Calculated properties

Formula; Space group; System; Theory; Remark; Result
GaAlTe2Se; #9; -; PBEsol; -; formation energy -0.43 eV/atom
KCd2BO3BrCl; #146; using the RbCd2BO3BrCl cell parameters; Hartree-Fock; without LO-TO splitting; highest zone-center phonon 1313 cm-1
PbHg2MgTe4; #82; -; LDA; -; bulk modulus 45 GPa
Ca4Cd; #87; -; LDA; without LO-TO splitting; highest zone-center phonon 176 cm-1